Simulation summary

Calculations on the (110) surface of Mn4FePtNi4 (P4/m) (18.8 Å film) with r2SCAN yield a net spin moment of 2.26 μB/atom.
Calculations on a P-for-As substitution (site 1 of 2) in Cd2Sn2As3Sb (C2, no. 5) (on 1 of 12 sublattice sites) with GAM yield a calculated electronic gap between occupied and empty levels of 0.000 eV.
With HSE06, we obtain for the (100) surface of Zr2Co2Sn (P4/mbm) (3.5 Å film) (remark: doubtful: it includes the strain energy of another functional's geometry) a surface energy σ of 1.92 J/m^2.
Calculations on a Zn-for-Ni substitution (next to 3 Ga, 1 La, 3 Ni and 3 Y) in LaYNi4Ga2 (P-6m2, no. 187) (on 1 of 16 sublattice sites) with LDA (remark: doubtful: it includes the strain energy of another functional's geometry) yield a substitution energy of 0.26 eV.